Computed values

r2SCAN+U gives NaCoF<sub>3</sub> (R-3c) a mass per unit volume of 3.84 g/cm³ and a decomposition energy (negative if stable) of 20 meV/atom. r2SCAN predicts that K<sub>3</sub>Pt<sub>4</sub>In<sub>2</sub> (C2/c) has a mass per unit volume of 9.55 g/cm³, a decomposition energy (negative if stable) of 52 meV/atom, an energy of cohesion of 3.67 eV per atom and an electronic DOS g(E<sub>F</sub>) of 0.34 per eV per atom. r2SCAN predicts that Ta<sub>7</sub>Fe<sub>4</sub>Si<sub>2</sub>C<sub>7</sub> (I4/mmm) has a mass per unit volume of 11.87 g/cm³, a decomposition energy (negative if stable) of 52 meV/atom, an energy of cohesion of 7.35 eV per atom and an electronic DOS g(E<sub>F</sub>) of 0.28 per eV per atom. PBE predicts that Sc<sub>2</sub>RuIn (Fm-3m) has a mass per unit volume of 6.58 g/cm³, a decomposition energy (negative if stable) of 140 meV/atom, an energy of cohesion of 4.76 eV per atom and an electronic DOS g(E<sub>F</sub>) of 0.57 per eV per atom. r2SCAN predicts that BaAuPb (P-6m2) has a mass per unit volume of 9.55 g/cm³, an energy of cohesion of 3.48 eV per atom and an electronic DOS g(E<sub>F</sub>) of 0.23 per eV per atom. PBE predicts that MnNiPd (Imm2) has a mass per unit volume of 9.22 g/cm³, a decomposition energy (negative if stable) of 91 meV/atom, an energy of cohesion of 4.23 eV per atom and an electronic DOS g(E<sub>F</sub>) of 0.80 per eV per atom. r2SCAN gives Na2Si2O5 (Ccc2) a mass per unit volume of 2.46 g/cm³ and an energy of cohesion of 5.57 eV per atom. Experiment gives Na2Si2O5 (low-temperature form, P21/c) a density of 2.57 g/cm³. r2SCAN gives Os<sub>2</sub>WGe (Fm-3m) a mass per unit volume of 17.95 g/cm³, a decomposition energy (negative if stable) of 507 meV/atom, an energy of cohesion of 6.56 eV per atom and an electronic DOS g(E<sub>F</sub>) of 0.80 per eV per atom. r2SCAN predicts that La<sub>2</sub>Ni<sub>6</sub>Cu<sub>11</sub> (R-3m) has a mass per unit volume of 8.66 g/cm³, a decomposition energy (negative if stable) of 45 meV/atom, an energy of cohesion of 4.24 eV per atom and an electronic DOS g(E<sub>F</sub>) of 0.46 per eV per atom. r2SCAN predicts that Y<sub>4</sub>NiSn<sub>8</sub> (Pmm2) has a mass per unit volume of 6.97 g/cm³, a decomposition energy (negative if stable) of 10 meV/atom, an energy of cohesion of 4.25 eV per atom and an electronic DOS g(E<sub>F</sub>) of 0.33 per eV per atom. r2SCAN+U gives Na<sub>2</sub>FeTeO<sub>6</sub> (P-31c) a mass per unit volume of 4.59 g/cm³ and a decomposition energy (negative if stable) of 14 meV/atom. r2SCAN+rVV10 predicts that La<sub>3</sub>(CN<sub>2</sub>)<sub>4</sub>Br (P2<sub>1</sub>/m) has a mass per unit volume of 4.42 g/cm³, a decomposition energy (negative if stable) of -1 meV/atom and an energy of cohesion of 6.29 eV per atom. r2SCAN gives A15 V<sub>3</sub>Co a mass per unit volume of 7.15 g/cm³, an energy of cohesion of 4.85 eV per atom and an electronic DOS g(E<sub>F</sub>) of 0.50 per eV per atom. r2SCAN gives Li3CuB3O7 (P-1) a mass per unit volume of 2.80 g/cm³. PBEsol gives MoN (Pnma) a mass per unit volume of 9.23 g/cm³ and an electronic DOS g(E<sub>F</sub>) of 0.45 per eV per atom. Experiment gives MoN (hexagonal) a density of 9.2 g/cm³ (298 K). r2SCAN predicts that NdFeCuGe<sub>2</sub> (I-4m2) has a mass per unit volume of 7.71 g/cm³ and an electronic DOS g(E<sub>F</sub>) of 0.446 per eV per atom. r2SCAN+rVV10 gives skutterudite cobalt triarsenide a mass per unit volume of 6.90 g/cm³, a decomposition energy (negative if stable) of -75 meV/atom and an energy of cohesion of 3.85 eV per atom. Experiment gives CoAs3 (Im-3) a density of 6.73 g/cm³ (skutterudite). r2SCAN+rVV10 gives RaCu<sub>2</sub>ThSe<sub>4</sub> (C2/m) a mass per unit volume of 7.00 g/cm³, a decomposition energy (negative if stable) of 19 meV/atom and an energy of cohesion of 4.81 eV per atom. r2SCAN gives ThMgGa (I4/mmm) a mass per unit volume of 7.39 g/cm³ and an energy of cohesion of 3.91 eV per atom. PBE gives Ti<sub>4</sub>SiC<sub>3</sub> MAX phase a mass per unit volume of 4.57 g/cm³, a decomposition energy (negative if stable) of -1 meV/atom, an energy of cohesion of 7.00 eV per atom and an electronic DOS g(E<sub>F</sub>) of 0.35 per eV per atom. In experiments on it, the density is 4.59 g/cm³ (theoretical density from lattice parameters). r2SCAN gives GdCo<sub>3</sub>Al<sub>2</sub> (P6/mmm) a mass per unit volume of 7.23 g/cm³, an energy of cohesion of 4.52 eV per atom and an electronic DOS g(E<sub>F</sub>) of 0.729 per eV per atom. r2SCAN gives GdPdPt<sub>3</sub> (C2) a mass per unit volume of 15.70 g/cm³, an energy of cohesion of 5.85 eV per atom and an electronic DOS g(E<sub>F</sub>) of 0.71 per eV per atom. r2SCAN gives SrAuP (P6<sub>3</sub>/mmc) a mass per unit volume of 7.55 g/cm³, a decomposition energy (negative if stable) of -106 meV/atom, an energy of cohesion of 3.92 eV per atom and an electronic DOS g(E<sub>F</sub>) of 0.04 per eV per atom. r2SCAN gives Fe<sub>3</sub>Rh (Pm-3m) a mass per unit volume of 8.95 g/cm³, a decomposition energy (negative if stable) of 6 meV/atom, an energy of cohesion of 5.02 eV per atom and an electronic DOS g(E<sub>F</sub>) of 0.33 per eV per atom.